Simulation summary

Q: What does r²SCAN+rVV10 give for kesterite-type Cu2ZnGeTe4?
A: The bulk/shear modulus ratio is 2.12, the longitudinal sound velocity is 3.93 km/s, the transverse speed of sound is 2.12 km/s, the v_m is 2.36 km/s, the Θ_D is 235 K and the lower limit of lattice thermal conductivity is 0.51 W/(m K).

Task: estimate the GW (G0W0@r²SCAN) result for tetragonal In2Te2S (I41md).
Answer: calculated smallest valence-to-conduction band separation at the same k-point 2.30 eV, quasiparticle weight at the valence band maximum 0.76, Z factor at the conduction band edge 0.79, calculated SOC-corrected band gap 2.21 eV and calculated spin-orbit-corrected direct band-gap energy 2.21 eV